Calculated properties

According to HSE, the (110) surface of Y2PdGe (space group P21/m) (10.0 Å film) has a density of states within about 0.2 eV of the Fermi level of 0.538 states/eV per atom. At the HSE level, a neutral Ti vacancy (next to 2 C and 3 O) in Ti8C4O3 (space group C2/m) (30-atom cell) shows a density of states within about 0.4 eV of the Fermi level of 0.310 states/eV per atom.